{"compound": "Hg8S6TeSe", "space_group": "Cm", "method": "DFT (PBEsol)", "ΔH_mix relative to Hg4S3Te (Pm) and Hg4S3Se (Pm) [meV/atom]": 0.668}